Computed values

Q: What does PBEsol (partly with r²SCAN force constants) + T-matrix and Boltzmann transport give for a hafnium dopant on a zinc site (Hf(Zn)) in zinc indium gallium oxide ZnInGaO₄ (R3m) (ordered model, charge +2, no free-carrier scattering, 1e20 defects/cm³) (remark: the same calculation in r2SCAN missed its lab check on dopants that give free carriers; the defect's scattering is probably a little low; the real, disordered material conducts heat much less well)?
A: The average inverse phonon lifetime due to defects at 0.5 THz is 0.028 ns⁻¹ and the average inverse phonon lifetime due to defects at 1.5 THz is 4.4 ns⁻¹.